Calculated properties

| Crystal | System | Functional | Remark | Result |
|---|---|---|---|---|
| Si0.5Ge0.5(100)-(2×1), with one H on each dimer atom | etch step (*Ge)2(*GeH)Si(OH) + H2O(g) + H2O(g) → (*Ge)(*GeH)Si(OH)2 + *GeH + H2O(g) (H2O breaking the Si-Ge back bond, with a second H2O as the proton's relay), at the Si that starts bonded to O at 1.66, Ge at 2.39, Ge at 2.39 and Ge at 2.46 Å, whose 2.39 Å bond breaks, 1.22 nm² cell | transition-state theory on HSE06-D3(BJ)//r2SCAN+rVV10 with a ωB97M-V cluster correction | r2SCAN+rVV10 missed its lab check on barriers; one random arrangement of the alloy | log10 of the rate constant in s⁻¹ for reaction from the adsorbed state at 25 °C -13.3; log10 of the rate constant in s⁻¹ for reaction from the adsorbed state at 250 °C -2.9; log10 of the rate constant in s⁻¹ for reaction from the adsorbed state at 600 °C 2.6 |
| otherwise adsorbate-free Si(001)-2×1 at −1.5% in-plane strain | reaction BH2* → BH* + H* (decomposition of an adsorbed fragment; the group's H moves to a surface Si atom that is three or more bonds from its site, and its B atom bonds to a surface Si atom that is two bonds from its site) at the two atoms of one dimer (Si-BH2 and Si-H), A = 2.29 nm² per surface cell | transition-state theory on HSE06-D3(BJ)//r2SCAN+rVV10 | r2SCAN+rVV10 missed its lab check on barriers; a lower path may exist; a state with two lone dangling bonds may have a lower, spin-polarized form; the surface rearranged as it relaxed | base-10 logarithm of the rate constant (s⁻¹) at 400 °C, with the start of the path as the reference state -1.0; base-10 logarithm of the rate constant (s⁻¹) at 600 °C, with the start of the path as the reference state 2.4; base-10 logarithm of the rate constant (s⁻¹) at 800 °C, with the start of the path as the reference state 4.5; base-10 logarithm of the rate constant (s⁻¹) at 1000 °C, with the start of the path as the reference state 6.0 |
| SiO<sub>2</sub>(101) surface (α-cristobalite) bearing 4.9 OH/nm² as single silanols | reaction O-AlEt2* + H2O + H2O → O-AlEt(OH)* + C2H6 + H2O (co-reactant's ligand exchange; following O-H* + AlEt3 → O-AlEt2* + C2H6; the grafted Al is bonded to one O and one OH of the surface), A = 1.63 nm² per surface cell | transition-state theory on ωB97M-V//r2SCAN+rVV10 with a CCSD(T) cluster correction | r2SCAN+rVV10 missed its lab check on barriers | log10 of the rate constant in s⁻¹ from the adsorbed state at 100 °C 1.3; log10 of the rate constant in s⁻¹ from the adsorbed state at 200 °C 3.5; log10 of the rate constant in s⁻¹ from the adsorbed state at 300 °C 5.0; log10 of the rate constant in s⁻¹ from the adsorbed state at 400 °C 6.0 |